Q: What does DFT (r2SCAN) give for CeAgSi2 (0 0 1) (space group Cmcm, #63) (film thickness 8.3 Å)?
A: The vacuum work function is 3.8 eV.

Task: estimate the DFT (PBEsol) result for the (110) surface of La4YSe5 (space group I4/mmm) (6.0 Å film).
Answer: vacuum work function 2.8 eV

Task: estimate the vdW-DF result for a (100) film of Ir4Al (about 9 Å thick ({310} on the underlying cubic axes), with Cu for the outermost Ir).
Answer: vacuum work function 4.5 eV

Task: estimate the r2SCAN+D3(BJ)-ATM+SOC result for BaYPt2P2 (11-20) (space group P-3m1, #164) (film thickness 4.1 Å).
Answer: vacuum work function 3.4 eV